Computed values

| compound | symmetry | system | method | remark | result |
|---|---|---|---|---|---|
| the gas-phase protolysis TiF4 + N2H4 → Ti(NH2NH)F3 + HF | - | - | ωB97X-D3(BJ) | - | reaction entropy at 298 K and 1 bar -3.8 J/(mol K); zero-point contribution to the reaction enthalpy -9.2 kJ/mol |
| monoclinic (P21/c) Hf0.5Zr0.5O2 with Sr on 3.12% of the cation sites and compensating vacancies on 1.56% of the O sites | - | clamped to the polar phase's (001) plane at +3% biaxial strain, in its own lowest orientation, one quasi-random Zr16Hf15SrO63 cell | PBEsol | not checked against measurements | shortest edge of the pseudocubic cell 5.106 Å; middle edge of the pseudocubic cell 5.191 Å; longest edge of the pseudocubic cell 5.410 Å |
| monoclinic HfO2 | P21/c | C on O's site next to F on O's site, charge +2, at a 3-fold site of O, C1 symmetry, atom: the defect's C, with 1 O and 2 Hf as neighbours | r2SCAN | - | single-atom (Einstein) wavenumber (stiffest axis, with all other atoms held) 799 cm-1; single-atom (Einstein) wavenumber (middle axis, with all other atoms held) 513 cm-1; single-atom (Einstein) wavenumber (softest axis, with all other atoms held) 395 cm-1 |
| O-precovered Ru(0001) (0.25 ML, hcp sites, 2×2) | - | adsorbed atomic N, adsorbed at a surface density of 0.99 × 10¹⁴ per cm² | r2SCAN on r2SCAN+rVV10 geometries | - | work function with the adsorbate 5.41 eV |
| wurtzite AlN with In on 25% of the cation sites | - | stress-free, one quasi-random Al36In12N48 cell | HSE06 | not checked against measurements | lattice constant a 3.208 Å; lattice constant c 5.156 Å |
| GaP | - | O_P, charge -1, atom: Ga with 1 O at 2.07 Å, 2 P at 2.47 Å and 1 Ga at 2.65 Å, 2.1 Å from the defect | HSE06 ΔSCF on r2SCAN geometries | such values missed their lab check, which had only other elements | core-level Ga 2p binding-energy shift (relative to the perfect crystal) -0.43 eV |
| elementary step SiCl₂I₂* + * → SiCl₂I* + I* on tetragonal MoSi₂(112) with Si termination | - | - | rev-vdW-DF2 | - | Si-I distance in the transition state (breaking bond) 3.44 Å; magnitude of the transition state's imaginary frequency (rigid slab) 32 cm-1; net Bader charge on the adsorbate in the transition state -0.90 e; zero-point correction to the forward barrier -0.01 eV |
| protolysis reaction ScCl₃(g) + (CH₃)₃CNH₂(g) → Sc((CH₃)₃CNH)Cl₂(g) + HCl(g) | - | - | collision-limit rate theory on ωB97M-V//ωB97X-D3(BJ) | this method missed its lab check on rates; no saddle was found, and the real rate may be far lower; the pair may be trapped as a complex | log10 of an upper bound on the rate constant in cm³ molecule⁻¹ s⁻¹ (100 °C, high-pressure limit) -22.5; log10 of an upper bound on the rate constant in cm³ molecule⁻¹ s⁻¹ (200 °C, high-pressure limit) -20.0; log10 of an upper bound on the rate constant in cm³ molecule⁻¹ s⁻¹ (300 °C, high-pressure limit) -18.3; log10 of an upper bound on the rate constant in cm³ molecule⁻¹ s⁻¹ (400 °C, high-pressure limit) -17.2 |
| the reaction PtF4* → PtF3* + F* on Si-terminated PtSi(011) (axes b < a < c) | - | - | RPBE//rev-vdW-DF2 | further bonds break past the saddle | activation barrier from the adsorbed reactant 0.16 eV |
| clean Si(001)-2×1, strained by +1.5% in its plane | - | neutral C atom on Si's site, 2.44 nm² supercell | RPBE//r2SCAN+rVV10 | r2SCAN+rVV10 missed its lab check | segregation energy from the ninth atomic layer to the top atomic layer (negative if favourable) -0.92 eV; segregation energy from the ninth atomic layer to the second atomic layer (negative if favourable) -0.23 eV; segregation energy from the ninth atomic layer to the third atomic layer (between the dimer rows) (negative if favourable) 0.40 eV; segregation energy from the ninth atomic layer to the third atomic layer (under a dimer row) (negative if favourable) -0.70 eV; segregation energy from the ninth atomic layer to the fourth atomic layer (between the dimer rows) (negative if favourable) 0.28 eV; segregation energy from the ninth atomic layer to the fourth atomic layer (under a dimer row) (negative if favourable) -0.64 eV |
| the gas-phase ligand exchange NbCl5 + Zn(C2H5)2 → Nb(C2H5)Cl4 + Zn(C2H5)Cl | - | - | collision theory for hard spheres 5 Å across | not checked against measurements; no saddle was found, and the real rate may be far lower | log10 of an upper bound on the rate constant in cm³ molecule⁻¹ s⁻¹ (100 °C, high-pressure limit) -9.6; log10 of an upper bound on the rate constant in cm³ molecule⁻¹ s⁻¹ (200 °C, high-pressure limit) -9.6; log10 of an upper bound on the rate constant in cm³ molecule⁻¹ s⁻¹ (300 °C, high-pressure limit) -9.5; log10 of an upper bound on the rate constant in cm³ molecule⁻¹ s⁻¹ (400 °C, high-pressure limit) -9.5 |
| EtCOOH adsorbed on α-cristobalite SiO2(101) with 4.9 single silanols per nm² | - | molecular adsorbate, areal density 0.61 nm⁻² | r2SCAN+rVV10 | - | net Bader charge on the adsorbate 0.01 e; vacuum level shift on adsorption -0.21 eV |
| a-InGaZnO₄ (cooling rate 270 K/ps) | - | Ga atom (bonded to 4 O; 3.61 Å from the defect) at interstitial H (charge -1; as H on metal; nearest metals Ga at 1.7 Å, In at 2.3 Å, Ga at 2.5 Å, Ga at 2.6 Å and Zn at 3.1 Å) | r2SCAN | not checked against measurements; a learned potential made the glass; usually not the lowest form at this charge; without the cell's charged background, about 0.2 eV higher per unit of positive charge; with the core hole its sign may differ | initial-state Ga 1s binding-energy shift (relative to its element's mean in the defect-free film) -0.26 eV; initial-state Ga 1s binding-energy shift (relative to the same atom without the defect) -0.09 eV |
| methylated silica glass (SiCOH) with three Si atoms for every two methyl groups (simulation cell Si₂₇C₁₈O₄₅H₅₄) | - | reaction Si-CH3 + CH3OH → Si-OCH3 + CH4 of one molecule with one Si-CH3 bond, in the activated complex, from one site chosen for its low-lying saddle point, scissile bond 1.83 Å, target Si with a first shell of 3 O and 1 C, leaving C with 3 H and 1 Si at 111°, 111° and 111° to the scissile bond | r2SCAN+rVV10 | the glass is a bond-switching model | Bader charge of the attacked Si 3.20 e; Bader charge of the leaving C -0.61 e; Bader charge of the molecule's O -1.31 e; Bader charge of the transferred H 0.54 e |
| one N atom replacing one O atom in amorphous In-Zn oxide (In:Zn atomic ratio 1:3) | - | charge +1, as N bonded to an O, with O bonded to Zn at 2.03 Å, Zn at 2.07 Å, and N bonded to Zn at 1.91 Å, Zn at 2.05 Å, In at 2.11 Å | r2SCAN | a learned potential made the glass | O-N bond length 1.541 Å; highest harmonic wavenumber of the defect's atoms, with the host held 716 cm-1; Bader charge of that O -0.86 e; Bader charge of that N -0.88 e |
| antipolar o-Hf₀.₅Zr₀.₅O₂ (Pbca) with 6.25% Mg cation substitution compensated by 3.12% vacancies on the O sublattice | - | zero pressure, one Hf₁₅Zr₁₅Mg₂O₆₂ SQS | r2SCAN+rVV10 | not checked against measurements | shortest edge of the pseudocubic cell 5.016 Å; middle edge of the pseudocubic cell 5.090 Å; longest edge of the pseudocubic cell 5.199 Å |